Calculated properties

## KNaSnF6 (P312)
r2SCAN meta-GGA results
average electron effective mass: 0.73 m₀

## AlYN2 (P2/m, #10)
HISS results
computed lowest direct bandgap: 2.453 eV

## SnIrCuS4 (Imma, #74)
PET-OMat-S (machine-learned potential) results
remark: without LO-TO splitting
highest phonon wavenumber at q = 0 (without LO–TO splitting): 368 cm⁻¹

## Tl3La3S3TeSe2 (Cm, #8)
TM results
formation energy: -1.45 eV atom⁻¹

## ZrHf4S9Te (P3m1, #156), uniaxial [11-20] strain of +1.5%
rVV10 results
electronic DOS in a window of about ±0.4 eV centered on the Fermi energy: 0.212 states/eV per atom
strain-induced change in total energy: 1.757 meV per atom
stress along the uniaxial loading direction (positive for tension): 1.631 GPa

## Sn2Ge5Si (P3m1), -1.5% uniaxial strain along [0001]
DFT (PBEsol) results
cell volume per atom: 25.1 Å³/atom

## SbTaO4 (Cmc21, #36)
r2SCAN meta-GGA results
crystal density: 7.339 g/cm³
nearest-neighbor distance averaged over all atoms: 1.955 Å
cell parameter a: 3.924 Å
unit cell dimension b: 14.71 Å
cell length c: 5.750 Å
mean bond length between the Sb site and its 6 nearest neighbours: 2.416 Å
expt.: SbTaO4 (stibiotantalite, Pna21): density = 7.5 g/cm³

## bismuth oxysulfide (P-3m1, #164), (0001) in-plane biaxial strain of +2%
PET-OMat-S (machine-learned potential) results
remark: without LO-TO splitting
highest phonon wavenumber at q = 0 (without LO–TO splitting): 385 cm⁻¹

## AlIn3N3As (Pmm2, #25)
DFT (PBEsol) results
cell volume per atom: 16.8 Å³/atom

## Sr2OPo (P4/nmm, #129), +1.5% [001]/[110] shear strain
RS-DDH results
computed electronic band gap: 2.96 eV

## ZnAuAgCl4 (I-4, #82)
HSE06 hybrid DFT results
computed electronic band gap: 2.98 eV

## ZnAgCd2Ba (Fmm2, #42)
SOGGA results
cell volume per atom: 24.3 Å³/atom

## Ga3Ag2Ca (P6/mmm, #191)
TM results
formation energy: -0.28 eV atom⁻¹

## Sn3Rh2Ge (Fmm2, #42), constrained to the Rh2InSn3 lattice
BEEF-vdW results
electronic DOS in a window of about ±0.2 eV centered on the Fermi energy: 0.477 states/eV per atom

## CoAl7 (P2/m)
PBEsol+DMFT results
largest long-lived d-shell local moment in the paramagnetic state: 0.177 μB
max. instantaneous d moment: 1.380 μB
quasiparticle mass renormalisation: 1.152

## Rb2AsOF5 (I4mm, #107)
vdW-DF2 results
elastic modulus C33: 29.12 GPa
elastic modulus C44: 8.43 GPa
Voigt-Reuss-Hill Poisson ratio ν_VRH: 0.339
v_L (polycrystal): 2.949 km s⁻¹
transverse sound velocity v_t of the polycrystalline aggregate: 1.455 km s⁻¹
elastic Debye temperature θ_D: 184.9 K

## MnCd3Se4 (R3m, #160)
DFT (PBEsol) results
remark: not the ground state
formation energy: -0.47 eV atom⁻¹

## Al2GaBN4 (Pm, #6)
r2SCAN meta-GGA results
formation energy: -1.10 eV atom⁻¹

## CaPd2AsP3 (Imm2)
HSE06 hybrid DFT results
remark: doubtful: the cell and its end members may not have kept one structure
mixing energy relative to CaPd2P4 and CaPd2As4 in the I4/mmm structure: 17.23 meV per atom

## Cd4SnTe5 (Immm)
r2SCAN+SOC results
remark: doubtful: it includes the strain energy of another functional's geometry
formation energy: -0.38 eV atom⁻¹

## Mo3NbTaW (Cmm2, #35)
r2SCAN meta-GGA results
room-temperature resistivity: 6.2 uOhm cm

## AlGa2CuLa (I-4m2, #119)
HSE06 hybrid DFT results
formation energy: -0.60 eV atom⁻¹

## CdAgCa2 (Fm-3m, #225)
DFT (PBEsol) results
formation energy: -0.30 eV atom⁻¹

## ZnCdPbMgTe4 (P2/m, #10), constrained to the MgPbCdSnTe4 lattice
B3PW91 results
computed lowest direct bandgap: 1.473 eV